With r²SCAN-D4//ωB97X-D3(BJ), we obtain for Cl-atom loss on electron ionization of gaseous InCl2(OCH2CF3) (products: InCl(OCH2CF3)⁺ + Cl + 2 e⁻) (remark: not checked against measurements) a thermodynamic threshold (T = 0 K) of 11.43 eV.
With PBE0-D3(BJ)/SMD//B3LYP-D4 with no outer waters, we obtain for the aqueous conversion of [Ce(NH2O)(H2O)6]²⁺ (distorted dodecahedral, doublet, ligand bound by 1 O on N and 1 amine N) to [Ce(NH2OH)(OH)(H2O)6]²⁺ (square antiprismatic, doublet, ligand bound by 1 O on N, protonated at amine N) (balanced by liquid water; ligand, in any protonation state: hydroxylamine) (remark: not checked against measurements) a change in standard Gibbs free energy at 25 °C of 10.8 kJ mol⁻¹.
Calculations on an In atom (bonded to 6 O; to 5 O without the defect; 3.95 Å from the defect) at interstitial H (charge -1; as H on metal; nearest metals Ga at 1.6 Å, In at 2.1 Å, In at 2.7 Å, Zn at 3.3 Å and In at 3.4 Å) in amorphous-phase InGaZnO4 with r2SCAN (remark: such values missed their lab check, which had only other elements; a learned potential made the glass; usually not the lowest form at this charge) yield an indium-115 quadrupolar coupling C_Q of -285 MHz and a quadrupole asymmetry parameter η of 0.63.
Calculations on an extra Rh atom in amorphous W64B20N16 (relaxed from the largest voids, mean over sites) with r2SCAN (remark: a learned potential made the glass) yield a Bader charge of Rh at the transition state of the easiest hop of -0.34 e, an atoms-in-molecules (AIM) volume of Rh at the saddle of the easiest diffusion jump of 15.4 Å3, an atomic magnetic moment of Rh at the saddle of the minimum-barrier hop of 0.0 μ_B and a first-neighbor distance of Rh at the saddle of the hop with the lowest activation energy of 2.04 Å.
With PBE0-D3(BJ) on r²SCAN+rVV10 geometries, we obtain for one CO2 molecule in porous OSG (SiCOH) with CH3/Si = 2/3 (Si27C18O45H54 cell) (remark: not checked against measurements; the glass is a bond-switching model; in some cells the gas only turns or shifts at the saddle, or the top is approximate, as no saddle converged, or a lower path may be missing, or one of the path's saddles is unconfirmed, so the barrier may be too low) a gas permeation barrier, taken as the maximum insertion energy along the easiest path through the glass with respect to the free gas (median of 5 supercells) of -0.19 eV and a 5-cell median of the bottleneck energy on the easiest diffusion path through the glass, relative to the most stable site of 0.16 eV.
With harmonic transition-state theory on r²SCAN+rVV10//rev-vdW-DF2, we obtain for the reaction dmap* → CH3N(CH3)CH2C(CH3)O* + H* on Ni/Si-terminated NiSi(010) (axes b < a < c) (dmap: 1-dimethylamino-2-propoxide) (remark: the same calculation in rev-vdW-DF2 missed its lab check on barriers; the barrier may be too low, as DFT didn't follow the whole path) a log10 of the forward rate constant in s⁻¹ at 200 °C of 2.7, a log10 of the forward rate constant in s⁻¹ at 300 °C of 4.5, a log10 of the forward rate constant in s⁻¹ at 400 °C of 5.7 and a log₁₀(k_−1/s⁻¹), reverse step, per site with θ = 1 for each reacting adsorbate, T = 300 °C of 0.3.
With r²SCAN + Boltzmann transport with a constant relaxation time, we obtain for NbS (P-6m2) (r2SCAN structure) (remark: this method missed its lab check on Hall coefficients for a constant mean free path) a normal Hall coefficient at 295 K (low field along a, negative for n-type conduction) of -0.780 ×10⁻¹⁰ m³/C, an ordinary Hall resistivity per unit field ρH/B at 295 K for weak B along c (negative for electron-like conduction) of -2.06 ×10⁻¹⁰ m³/C and an orientationally averaged weak-field ordinary Hall coefficient at 295 K of -1.21 ×10⁻¹⁰ m³/C.
With DD-r²SCAN, we obtain for a Ga atom occupying a Sn lattice site in tetragonal rutile tin dioxide (in its lowest form at each charge) (remark: not checked against measurements) a defect relaxation volume in charge state +1 at EF = E_VBM of -1.7 Å3 and a relaxation volume (charge state +1, electron reservoir at the CBM) of 6.9 Å3.